* dhcp Al (P63/mmc), (0001) surface, 16.5 Å film: PBEsol+D3(BJ) density of states within about 0.2 eV of the Fermi energy 0.418 states/eV per atom
* tetragonal NbMnLiO₄ (P4₃22), neutral Li vacancy (V_Li), 28-atom simulation cell: r²SCAN net spin magnetic moment per cell 19 μ_B, maximum local spin moment 4.362 μ_B
* trigonal ZnCdMgTe₃ (P3m1), (112̄0) facet, 9.1 Å thick film: PBE0@PBE calculated band gap 3.20 eV
* trigonal LuY₂LaO₆ (P3m1), (112̄0) facet, 3.7 Å thick film: GGA-PBEsol EA 1.71 eV
* orthorhombic Ga₁₂Ir₃Co (Amm2): MACE-MPA-0 (machine-learned potential) atomic volume 17.4 Å³/atom
* trigonal CdTe (cadmium telluride) (P3m1), neutral Te vacancy (V_Te), 36-site supercell, μ_Cd at the Cd-rich limit: GGA-PBE (remark: doubtful: it includes the strain energy of another functional's geometry) defect formation enthalpy ΔHf 0.98 eV
* trigonal Ga₃PAs₂ (P3m1): GGA-PBE calculated band gap 0.48 eV
* cubic InTlK₂ (F4̄3m), (110) facet, 5.8 Å thick film: CHGNet 0.3.0 (machine-learned potential) specific surface energy -0.06 J/m²